{"compound": "GdOF", "space_group": "P4/nmm", "method": "DD-RSH-CAM", "maximum site-projected spin moment [μ_B]": 6.983}